We ran DFT (PBE) on ordered Na0.5Li0.5Ta0.5Nb0.5O3 (space group C2, No. 5) and found that its Li–neighbour distance averaged over the 4 closest atoms is 2.043 Å and its Na–neighbour distance averaged over the 4 closest atoms is 2.380 Å.
When ordered LiTa0.5Nb0.5O3 (space group C2, No. 5) is calculated with DFT (PBE), the Li–neighbour distance averaged over the 4 closest atoms is 2.065 Å.
When La5 Li1 Si4 (space group Amm2, No. 38) is calculated with DFT (PBEsol), the Li–neighbour distance averaged over the 4 closest atoms is 2.836 Å.